Simulation summary

r2SCAN+rVV10 gives K2CuNbSe4 (space group Fddd) a linear pressure coefficient of Eg of -14.2 meV/GPa, a calculated bandgap volume deformation potential αV of 0.31 eV, a calculated volume deformation potential of the minimum direct band gap of 0.02 eV and an inverse volume compressibility of 21.4 GPa.

r2SCAN+rVV10 predicts that Bi6GeSe10 (space group R-3m) has a linear pressure coefficient of Eg of -137 meV/GPa, a calculated bandgap volume deformation potential αV of 4.51 eV, a calculated volume deformation potential of the minimum direct band gap of 4.51 eV and an inverse volume compressibility of 32.9 GPa.

r2SCAN+rVV10 predicts that GaInGeF6 (space group P3m1) has a linear pressure coefficient of Eg of -487 meV/GPa, a calculated bandgap volume deformation potential αV of 4.46 eV, a calculated volume deformation potential of the minimum direct band gap of 3.74 eV and an inverse volume compressibility of 9.1 GPa.

r2SCAN+rVV10 predicts that NbAg3Te2Se2 (space group Cmm2) has a linear pressure coefficient of Eg of -29.9 meV/GPa, a calculated bandgap volume deformation potential αV of 0.74 eV, a calculated volume deformation potential of the minimum direct band gap of 0.09 eV and an inverse volume compressibility of 24.6 GPa.

DFT-r2SCAN predicts that Ba3Si6O9N4 (space group P3) has a linear pressure coefficient of Eg of 67.2 meV/GPa, a calculated bandgap volume deformation potential αV of -6.06 eV, a calculated volume deformation potential of the minimum direct band gap of -6.09 eV and an inverse volume compressibility of 90.2 GPa.

r2SCAN+rVV10 gives C12H14CoN4O5Se2 (space group P-1) a linear pressure coefficient of Eg of -22.6 meV/GPa, a calculated bandgap volume deformation potential αV of 0.35 eV, a calculated volume deformation potential of the minimum direct band gap of 0.26 eV, a logarithmic volume derivative of the magnetic moment of -0.03 and an inverse volume compressibility of 15.4 GPa.

r2SCAN+rVV10 predicts that C9H14N2O2S2 (space group P-1) has a linear pressure coefficient of Eg of -38.5 meV/GPa, a calculated bandgap volume deformation potential αV of 0.44 eV, a calculated volume deformation potential of the minimum direct band gap of 0.50 eV and an inverse volume compressibility of 11.3 GPa.

r2SCAN+U gives Ca4Al3CrSiBO14 (space group P1) a linear pressure coefficient of Eg of -3.9 meV/GPa, a calculated bandgap volume deformation potential αV of 0.43 eV, a calculated volume deformation potential of the minimum direct band gap of 0.45 eV, a logarithmic volume derivative of the magnetic moment of 0.07 and an inverse volume compressibility of 109 GPa.

DFT-r2SCAN gives RbSm(CO3)2 (space group C2/c) (remark: 4f levels left out) a linear pressure coefficient of Eg of 53.0 meV/GPa, a calculated bandgap volume deformation potential αV of -2.89 eV, a calculated volume deformation potential of the minimum direct band gap of -2.89 eV and an inverse volume compressibility of 54.5 GPa.

DFT-r2SCAN gives Mo2CoS4 (space group C2/c) a linear pressure coefficient of Eg of -10.6 meV/GPa, a calculated bandgap volume deformation potential αV of 1.06 eV, a calculated volume deformation potential of the minimum direct band gap of 0.04 eV, a logarithmic volume derivative of the magnetic moment of 0.83 and an inverse volume compressibility of 100 GPa.

DFT-r2SCAN predicts that TiMgN2 (space group I41/amd) has a linear pressure coefficient of Eg of -5.8 meV/GPa, a calculated bandgap volume deformation potential αV of 1.28 eV, a calculated volume deformation potential of the minimum direct band gap of 1.28 eV and an inverse volume compressibility of 221 GPa.

DFT-r2SCAN predicts that ZnCaSiO4 (space group Cmcm) has a linear pressure coefficient of Eg of 34.3 meV/GPa, a calculated bandgap volume deformation potential αV of -4.38 eV, a calculated volume deformation potential of the minimum direct band gap of -4.17 eV and an inverse volume compressibility of 128 GPa.

DFT-r2SCAN predicts that K2HgS2O8 (space group R-3m) has a linear pressure coefficient of Eg of 64.3 meV/GPa, a calculated bandgap volume deformation potential αV of -3.54 eV, a calculated volume deformation potential of the minimum direct band gap of -3.54 eV and an inverse volume compressibility of 55.1 GPa.

DFT-r2SCAN gives Zn3CaF8 (space group Cm) a linear pressure coefficient of Eg of 17.1 meV/GPa, a calculated bandgap volume deformation potential αV of -1.35 eV, a calculated volume deformation potential of the minimum direct band gap of -2.18 eV and an inverse volume compressibility of 79.1 GPa.

DFT-r2SCAN predicts that Co2Ca4BaN4 (space group P4/ncc) has a linear pressure coefficient of Eg of 10.1 meV/GPa, a calculated bandgap volume deformation potential αV of -0.70 eV, a calculated volume deformation potential of the minimum direct band gap of -0.76 eV, a logarithmic volume derivative of the magnetic moment of 0.20 and an inverse volume compressibility of 70.1 GPa.

r2SCAN+rVV10 gives chalcopyrite SnMgAs2 a linear pressure coefficient of Eg of 87.0 meV/GPa, a calculated bandgap volume deformation potential αV of -4.79 eV, a calculated volume deformation potential of the minimum direct band gap of -4.79 eV and an inverse volume compressibility of 55.1 GPa.

DFT-r2SCAN gives Nb2MgO6 (space group P21/c) a linear pressure coefficient of Eg of 0.8 meV/GPa, a calculated bandgap volume deformation potential αV of -0.09 eV, a calculated volume deformation potential of the minimum direct band gap of -0.02 eV and an inverse volume compressibility of 110 GPa.

r2SCAN+rVV10 gives BiLaBa3S6 (space group R-3c) a linear pressure coefficient of Eg of -37.3 meV/GPa, a calculated bandgap volume deformation potential αV of 1.82 eV, a calculated volume deformation potential of the minimum direct band gap of 1.82 eV and an inverse volume compressibility of 48.7 GPa.

DFT-r2SCAN gives EuB4O7 (space group Pmn21) a linear pressure coefficient of Eg of 1.6 meV/GPa, a calculated bandgap volume deformation potential αV of -0.26 eV, a calculated volume deformation potential of the minimum direct band gap of -0.26 eV, a logarithmic volume derivative of the magnetic moment of 0.01 and an inverse volume compressibility of 163 GPa.

r2SCAN+U gives MnCoBi2O6 (space group C2/c) a linear pressure coefficient of Eg of 17.0 meV/GPa, a calculated bandgap volume deformation potential αV of -2.18 eV, a calculated volume deformation potential of the minimum direct band gap of -2.95 eV, a logarithmic volume derivative of the magnetic moment of 0.24 and an inverse volume compressibility of 128 GPa.

DFT-r2SCAN predicts that Tb3ONSe2 (space group C2/m) (remark: 4f levels left out) has a linear pressure coefficient of Eg of -32.7 meV/GPa, a calculated bandgap volume deformation potential αV of 2.49 eV, a calculated volume deformation potential of the minimum direct band gap of 2.26 eV and an inverse volume compressibility of 76.0 GPa.

r2SCAN+rVV10 gives Ba4As2Se (space group Fd-3m) a linear pressure coefficient of Eg of -8.0 meV/GPa, a calculated bandgap volume deformation potential αV of 0.22 eV, a calculated volume deformation potential of the minimum direct band gap of 0.22 eV and an inverse volume compressibility of 27.7 GPa.

r2SCAN+rVV10 gives C11H12ClO4P (space group P-1) a linear pressure coefficient of Eg of -75.0 meV/GPa, a calculated bandgap volume deformation potential αV of 0.95 eV, a calculated volume deformation potential of the minimum direct band gap of 0.92 eV and an inverse volume compressibility of 12.7 GPa.

r2SCAN+U gives CoNiMgF6 (space group P-31c) a linear pressure coefficient of Eg of -10.3 meV/GPa, a calculated bandgap volume deformation potential αV of 1.13 eV, a calculated volume deformation potential of the minimum direct band gap of 1.17 eV, a logarithmic volume derivative of the magnetic moment of 0.03 and an inverse volume compressibility of 109 GPa.